First-principles data

CoAl3 [P63/mmc] by DFT-HSE06 -> density of states within about 0.2 eV of the Fermi energy 0.142 states/eV per atom
Sc<sub>4</sub>InSnC<sub>2</sub>(11-20) surface [P-6m2, hexagonal], 5.0 Å film by DFT-PBEsol (remark: doubtful) -> density of states within about 0.2 eV of the Fermi energy 0.367 states/eV per atom
ZrAuIn, film with its surfaces parallel to the (10-10) planes, about 12 Å thick (on the ordered crystal's own axes) by optB88-vdW -> density of states within about 0.2 eV of the Fermi energy 0.811 states/eV per atom
Nb<sub>3</sub>Ge<sub>2</sub>(100) surface [P4/mbm, tetragonal], 3.4 Å film by HSE03 -> density of states within about 0.2 eV of the Fermi energy 0.741 states/eV per atom
Ta<sub>6</sub>Nb<sub>5</sub>(001) surface [C2/m, monoclinic], 18.5 Å film by DFT-r2SCAN -> density of states within about 0.2 eV of the Fermi energy 1.291 states/eV per atom
PtCu<sub>2</sub>(11-20) surface [P-3m1, trigonal], 5.3 Å film by DFT-r2SCAN -> density of states within about 0.2 eV of the Fermi energy 0.360 states/eV per atom
Hf<sub>3</sub>Si<sub>2</sub> [P4/mbm, tetragonal] by DFT-r2SCAN -> density of states within about 0.2 eV of the Fermi energy 0.631 states/eV per atom
MnNi<sub>3</sub>(0001) surface [P6<sub>3</sub>/mmc, hexagonal], 8.1 Å film by AM05 -> density of states within about 0.2 eV of the Fermi energy 1.396 states/eV per atom, spin polarization near E<sub>F</sub> -29.71 %, maximum local spin moment 3.567 Bohr magnetons
InSn3Bi [P21/m] by DFT-HSE06 -> density of states within about 0.2 eV of the Fermi energy 0.464 states/eV per atom
La<sub>4</sub>SbSe<sub>2</sub>S(110) surface [Imma, orthorhombic], 12.2 Å film by DFT (LDA) -> density of states within about 0.2 eV of the Fermi energy 0.510 states/eV per atom
Sc<sub>4</sub>AsSe<sub>4</sub>(001) surface [I4/m, tetragonal], 10.8 Å film by BEEF-vdW -> density of states within about 0.2 eV of the Fermi energy 0.317 states/eV per atom
RuFeSi(100) surface [Cmcm, orthorhombic], 5.7 Å film by DFT-PBEsol -> density of states within about 0.2 eV of the Fermi energy 0.883 states/eV per atom, spin polarization near E<sub>F</sub> -31.47 %, maximum local spin moment 2.573 Bohr magnetons
CaNi<sub>4</sub>Si<sub>2</sub>(001) surface [P4<sub>2</sub>/mnm, tetragonal], 9.0 Å film by WC -> density of states within about 0.2 eV of the Fermi energy 0.700 states/eV per atom
NiCu<sub>2</sub>(0001) surface [P-3m1, trigonal], 6.1 Å film by DFT-r2SCAN -> density of states within about 0.2 eV of the Fermi energy 0.611 states/eV per atom
TaRu<sub>3</sub>Ge<sub>2</sub>(110) surface [P4/mmm, tetragonal], 8.5 Å film by HSE12 -> density of states within about 0.2 eV of the Fermi energy 0.270 states/eV per atom
HfTiAuCu [P4mm, tetragonal] by DFT-PBEsol -> density of states within about 0.2 eV of the Fermi energy 0.547 states/eV per atom, average Fermi velocity 4.148 10⁵ m/s
HfTiTe<sub>4</sub> [P2/m, monoclinic], isolated sheet, 2 layers by rVV10 -> density of states within about 0.2 eV of the Fermi energy 0.341 states/eV per atom
AuCuNi<sub>3</sub>Sn<sub>2</sub> [Cm, monoclinic] by DFT-PBEsol -> density of states within about 0.2 eV of the Fermi energy 0.610 states/eV per atom, polycrystalline shear modulus in the Voigt-Reuss-Hill approximation 28.47 GPa, Hill-averaged Young's modulus 79.59 GPa, ν (Hill average) 0.398, longitudinal wave velocity of the polycrystalline aggregate 4.022 km/s, transverse acoustic velocity v<sub>T</sub> in polycrystalline form 1.659 km/s
VNiGe(001) surface [Pnma, orthorhombic], 7.0 Å film by DFT-HSE06 -> density of states within about 0.2 eV of the Fermi energy 0.417 states/eV per atom
ZrOsAs [P-62m] by GAM -> density of states within about 0.2 eV of the Fermi energy 0.613 states/eV per atom
BaPdAgZn [R3m], (11-20) surface, 11.2 Å film by rev-vdW-DF2 -> density of states within about 0.2 eV of the Fermi energy 0.480 states/eV per atom
NiCuS<sub>4</sub> [C2/c, monoclinic], isolated sheet, 2 layers by TM (remark: doubtful: the average over energy may be far from the value at the Fermi level itself, and can even change the other way) -> density of states within about 0.2 eV of the Fermi energy 0.610 states/eV per atom
PtPd2Al [I4/mcm], (101) surface, 4.4 Å film by DFT-r2SCAN -> density of states within about 0.2 eV of the Fermi energy 0.732 states/eV per atom
PtSeTe [C2/m, monoclinic] by DFT-r2SCAN -> density of states within about 0.2 eV of the Fermi energy 0.350 states/eV per atom
RuNi<sub>2</sub>Cu<sub>2</sub>Al<sub>5</sub>(110) surface [P4/mmm, tetragonal], 6.3 Å film by DFT-HSE06 -> density of states within about 0.2 eV of the Fermi energy 0.360 states/eV per atom
MgPtIn(110) surface [F-43m, cubic], 11.1 Å film by DFT-r2SCAN -> density of states within about 0.2 eV of the Fermi energy 0.468 states/eV per atom
Ni4AgAl5 [P4/mmm] by DFT (LDA) -> density of states within about 0.2 eV of the Fermi energy 0.368 states/eV per atom
URu2Si2 [I4/mmm], (100) surface, 4.1 Å film by PBEsol+SOC (remark: not the ground state) -> density of states within about 0.2 eV of the Fermi energy 1.709 states/eV per atom, maximum local spin moment 1.326 Bohr magnetons, max. abs. orbital moment on a single atom 1.549 Bohr magnetons
Fe3B4 [Immm], (010) surface, 5.9 Å film by GAM -> density of states within about 0.2 eV of the Fermi energy 0.574 states/eV per atom, spin polarization near E<sub>F</sub> -49.40 %, maximum local spin moment 1.846 Bohr magnetons
Pd<sub>2</sub>Te<sub>3</sub>(11-20) surface [R-3, rhombohedral], 10.6 Å film by DFT (LDA) -> density of states within about 0.2 eV of the Fermi energy 0.506 states/eV per atom
NbTi<sub>2</sub>C<sub>3</sub> [P-3m1, trigonal] by DFT-HSE06 -> density of states within about 0.2 eV of the Fermi energy 0.212 states/eV per atom
IrRhZnAl(110) surface [F-43m, cubic], 8.4 Å film by r2SCAN+SOC (remark: doubtful) -> density of states within about 0.2 eV of the Fermi energy 0.479 states/eV per atom